formula, symmetry, theory, remark, energy of mixing from Ta4Pt and Nb4Pt in the Fmmm structure [meV/atom]
TaNb₃Pt intermetallic, No. 65, DFT (LDA), doubtful: it includes the strain energy of another functional's geometry, 1.036